Computed values

compound & symmetry & system & method & remark & γ$_{surf}$ [J/m^2] \\
\hline
IrPtGe2 & Pmc21 & (010) surface, 12.6 Å film & DFT-PBE & - & 1.61 \\
In2CO & P3m1 & (11-20) surface, 5.6 Å film & DFT-PBE & - & 0.94 \\
AlCo(11$\bar{2}$0) surface & No. 187 & 4.1 Å film & DFT-PBEsol & - & 2.32 \\
NbZr$_2$C$_2$N(10$\bar{1}$0) surface & No. 164 & 11.2 Å film & DFT-PBE & doubtful: it includes the strain energy of another functional's geometry & 3.25 \\
rutile HfO2 & P42/mnm & (100) surface, 7.3 Å film & MACE-MPA-0 (machine-learned potential) & - & 1.13 \\
Ti3CN2 & C2/c & (010) surface, 13.5 Å film & DFT-PBE & doubtful: it includes the strain energy of another functional's geometry & 3.37 \\
Hf2GeSi3 & C2 & (100) surface, 8.8 Å film & DFT (r2SCAN) & doubtful: it includes the strain energy of another functional's geometry & 1.75 \\
ZrGeSi & F222 & (110) surface, 6.6 Å film & PET-OMat-S (machine-learned potential) & - & 1.72 \\